First-principles data

r2SCAN on HSE06 geometries run on 4H-silicon carbide, Mg-for-Si substitution neighboring a vanadium-for-Si substitution, 4H polytype, charge +1, spin 1, on the hexagonal site of Si and the quasi-cubic site of Si, about Cs symmetry, nucleus: V with 4 C at 1.82 to 1.97 Å, part of the defect, 3.82 Å from the atom with the most spin finished: Voronoi spin population of the atom = -0.009 electrons
r2SCAN run on S atom replacing Mo at the coincident-lattice interface between tetragonal MoSi2(110) and the (0001) face of Ru, most open Mo lattice site, one substitutional solute per 1.24 nm² of interface, 7:19 surface-cell coincidence, 4.2° rotation between lattices, Ru strain 1.6% / 1.3% (remark: not checked against measurements; an idealized interface, with no sites tried inside the Ru) finished: segregation energy from substitutional solution in the MoSi2 bulk (negative when the solute is bound) = -3.17 eV
HSE06 run on rutile magnesium fluoride, Ba-for-Mg substitution (remark: the host's gap may be too narrow) finished: charge-state transition level (0/+1) referenced to the VBM = 0.32 eV, charge-state transition level (0/+1) under the CBM = 9.15 eV
rev-vdW-DF2 run on surface-bound AlH2(CH3) on aluminum-terminated NiAl(100) finished: minimum Al-Al bond length between adsorbate and surface = 2.78 angstrom, shortest H-Al distance (adsorbate H, surface Al) = 1.70 angstrom, Al–C bond length in the adsorbate = 1.97 angstrom, C–H bond length in the adsorbate = 1.10 angstrom, length of the longest Al-H bond within the adsorbed species = 1.82 angstrom
transition-state theory on PBEsol with r2SCAN+rVV10's prefactor run on one Nb adatom at the A step of Al(111), the step with a square microfacet (remark: the same calculation in r2SCAN+rVV10 missed its lab check on barriers; the adatom is metastable, as it's lower once it enters or rearranges the surface; functionals disagree on its spin) finished: per-path rate constant for hopping along the foot of the step at 25 °C = 560000 s⁻¹, per-path rate constant for hopping along the foot of the step at 100 °C = 1.3e+07 s⁻¹, per-path rate constant for hopping along the foot of the step at 250 °C = 4.6e+08 s⁻¹, per-path rate constant for hopping along the foot of the step at 400 °C = 3.3e+09 s⁻¹
PBEsol on rescaled r2SCAN geometries run on diniobium nitride (No. 162), O at a vacancy trap on the Nb sublattice (remark: not checked against measurements) finished: log10 of the vacancy concentration per host atom required to trap 50% of the O at 100 °C = -16.9, log10 of the vacancy concentration per host atom required to trap 50% of the O at 400 °C = -9.8, log10 of the vacancy concentration per host atom required to trap 50% of the O at 800 °C = -6.5
HSE06 ΔSCF on r2SCAN+rVV10 geometries run on bare monoclinic ZrO2(-111), Cl atom (bonded to 2 Zr of the surface) of the adsorbed product of the step TiCl3* → TiCl2* + Cl* (earlier: TiCl4 dissociates at its bond to Cl), coverage 0.75 per nm² (remark: its lab check passed, but had no case like this; the product may have lower forms) finished: Cl 2p3/2 core-level binding energy (CLBE, from the surface's pre-adsorption vacuum level, aligned to one measured peak) = 203.21 eV
r2SCAN run on gallium zinc oxide (amorphous, 2 Ga per 1 Zn), O atom (bonded to 3 Ga; 3.14 Å from the defect) at an O vacancy (charge 0; the missing O was bonded to 2 Ga and 1 Zn; nearest metals Ga at 1.4 Å, Ga at 1.7 Å, Zn at 2.1 Å, Ga at 3.5 Å and Ga at 3.8 Å) (remark: such values missed their lab check; a learned potential made the glass) finished: ¹⁷O quadrupole coupling C_Q (eQV_zz/h) = 4.92 MHz, asymmetry parameter of the nuclear quadrupole interaction = 0.32